Calculated properties

| formula | symmetry | method | electron effective mass [m_e] |
|---|---|---|---|
| In3TeSeS | Cm | PBE+D3(BJ) | 0.09 |